[DFT-PBEsol] A15 Nb₃Ir, +0.5% (001) biaxial strain: frequency of the lowest Γ-point optical mode (negative values denote imaginary frequencies) = 107.9 cm-1
[r2SCAN+D3(BJ)] Sr₂SI₂ in R3̄m: frequency of the lowest Γ-point optical mode (negative values denote imaginary frequencies) = 46.92 cm-1
[PET-OMat-S (machine-learned potential)] aluminum antimonide in P4₂/mnm: frequency of the lowest Γ-point optical mode (negative values denote imaginary frequencies) = 21.39 cm-1
[DFT-PBEsol] BSi₂P in I4̄2d, at a pressure of 4 GPa: frequency of the lowest Γ-point optical mode (negative values denote imaginary frequencies) = 189.5 cm-1
[DFT-HSE06] SnGe₂Si₅ in P3m1: frequency of the lowest Γ-point optical mode (negative values denote imaginary frequencies) = 50.77 cm-1
[PET-OMat-S (machine-learned potential)] Zr₂PdSb₃ (zirconium palladium antimonide) in P4̄m2: frequency of the lowest Γ-point optical mode (negative values denote imaginary frequencies) = 71.57 cm-1
[rVV10] Nb₂SnSSe₅ in P3m1: frequency of the lowest Γ-point optical mode (negative values denote imaginary frequencies) = 20.71 cm-1
[DFT-HSE06] L12 Au₃Ni: frequency of the lowest Γ-point optical mode (negative values denote imaginary frequencies) = 88.90 cm-1
[DFT-r2SCAN] ZrSi2-type hafnium digermanide: frequency of the lowest Γ-point optical mode (negative values denote imaginary frequencies) = 77.56 cm-1
[SevenNet-l3i5 (machine-learned potential)] Al₆P₂AsSb₃ in P3m1: frequency of the lowest Γ-point optical mode (negative values denote imaginary frequencies) = 35.86 cm-1
[DFT-r2SCAN] Tl3BiTe4 in I4/mmm: frequency of the lowest Γ-point optical mode (negative values denote imaginary frequencies) = 13.37 cm-1
[DFT-HSE06] manganese aluminum in Pm3̄m, +1% (111) biaxial strain: frequency of the lowest Γ-point optical mode (negative values denote imaginary frequencies) = 270.8 cm-1